Calculated properties

formula  symmetry  method  elastic constant (C44) [GPa]  elastic constant (C55) [GPa]  elastic constant (C66) [GPa]  elastic constant (C15) [GPa]  elastic constant (C25) [GPa]  elastic constant (C35) [GPa]
La2AgIn2  C2/m, no. 12  DFT-r2SCAN  32.5  18.7  23.2  2.8  0.3  -1.2